{"formula": "Ga2AlNAs2", "sg": "Cm", "case": "(010) surface, 5.6 Å film", "xc": "r²SCAN", "nearest-neighbor distance averaged over all atoms [Å]": 2.071, "film thickness t from the outermost nuclear positions [Å]": 4.428, "min. internuclear distance [Å]": 1.793}